Calculated properties

Compound & System & Theory & Remark & ¹⁷O QCC (C_Q) [MHz] & Electric field gradient asymmetry parameter \\
\hline
non-crystalline InGaZnO$_4$ formed by cooling at 270 kelvin per picosecond & O atom (bonded to 2 In and 1 Ga; 2.60 Å from the defect) at an O vacancy holding one H (charge -1; as H on metal; the missing O was bonded to 2 In and 2 Ga; nearest metals Ga at 1.8 Å, Ga at 2.3 Å, In at 2.5 Å, Zn at 3.4 Å and In at 3.5 Å) & r²SCAN & such values missed their lab check; a learned potential made the glass; the structure isn't a minimum in HSE06; it may ionize in a larger cell; metals trap two of the electrons, and in HSE06 such forms are almost never as stable as charge +1; includes a lasting rearrangement of the glass & 4.33 & 0.86 \\